Calculated properties

* F on O's site in a stack of amorphous HfO2 between W(110) electrodes, 2.1 Å from the electrode's outer plane at interface 1, at a site bonded to 1 Hf + 3 W, 8.8×10¹³ per cm²: HSE06 hybrid DFT (remark: one site in one model; the defect moves or rebonds away from this site; only its sign was checked against measurements) change in the barrier to electrons at the gate electrode (positive when the effective work function goes up) 0.13 eV
* Ti vacancy in a stack of amorphous HfO2 between TiN(001) electrodes with 5.2 more O per nm², outermost electrode layer at interface 1, site coordinated by 5 N + 1 O, 8.6×10¹³ cm⁻²: DFT (PBEsol) (remark: one site in one model; includes another atom's leaving its site; only its sign was checked against measurements) change in the barrier to electrons at the gate electrode (positive when the effective work function goes up) 0.01 eV
* Nb_Al in the Mo(110)/a-Al2O3/Mo(110) stack with 6.2 excess O per nm², interface 1, 2.1 Å from the electrode's outer plane, site bound to 5 O, 8.9×10¹³ /cm²: DFT (PBEsol) (remark: one site in one model; only its sign was checked against measurements) change in the barrier to electrons at the gate electrode (positive when the effective work function goes up) 0.07 eV
* Cl on O's site in a stack of monoclinic HfO2(001) between TaN(001) electrodes, 2.2 Å from the electrode's outer plane at interface 1, at a site bonded to 2 Hf + 1 Ta, 7.5×10¹³ per cm²: DFT (PBEsol) (remark: one site in one model; only its sign was checked against measurements) change in the barrier to electrons at the gate electrode (positive when the effective work function goes up) -0.22 eV
* Nb on Hf's site in a stack of monoclinic HfO2(001) between Ti3AlC(001) electrodes, interface 1, 2.2 Å from the electrode's outer plane, site bound to 6 O, 7.5×10¹³ /cm²: DFT (PBEsol) (remark: one site in one model; the oxide holds a little charge at the Fermi level; only its sign was checked against measurements) change in the barrier to electrons at the gate electrode (positive when the effective work function goes up) 0.28 eV
* Cl-for-O substitution in a metal-insulator-metal structure of orthorhombic Hf0.5Zr0.5O2 with TiN(111) contacts, 1.6 angstrom from the electrode's outer atomic plane at interface no. 1, bonding partners 3 Ti and 1 Zr, 6.3×10¹³ per square centimetre: r2SCAN meta-GGA (remark: one site in one model; the defect moves or rebonds away from this site; the oxide holds a little charge at the Fermi level; only its sign was checked against measurements) change in the barrier to electrons at the gate electrode (positive when the effective work function goes up) -0.02 eV
* interstitial F in a stack of monoclinic HfO2(010) sandwiched between Pt(111) electrodes, 1.9 Å from the outermost atomic plane of the electrode at interface 1, 9.4×10¹³ cm⁻²: r2SCAN meta-GGA (remark: one site in one model; only its sign was checked against measurements) change in the barrier to electrons at the gate electrode (positive when the effective work function goes up) 0.08 eV
* a W vacancy in a stack of orthorhombic Hf0.5Zr0.5O2 between W(001) electrodes, in the electrode's outer plane at interface 1, at a site bonded to 2 Hf + 8 W, 7.5×10¹³ per cm²: r2SCAN meta-GGA (remark: one site in one model; the defect moves or rebonds away from this site; only its sign was checked against measurements) change in the barrier to electrons at the gate electrode (positive when the effective work function goes up) 0.27 eV
* N on O's site in a stack of monoclinic ZrO2(010) between TiN(001) electrodes with 5.5 more O per nm², 0.7 Å from the electrode's outer plane at interface 1, at a site bonded to 1 Ti + 2 Zr, 9.2×10¹³ per cm²: r2SCAN meta-GGA (remark: one site in one model; the defect moves or rebonds away from this site; includes another atom's leaving its site; includes a wider rearrangement of the stack; only its sign was checked against measurements) change in the barrier to electrons at the gate electrode (positive when the effective work function goes up) 0.03 eV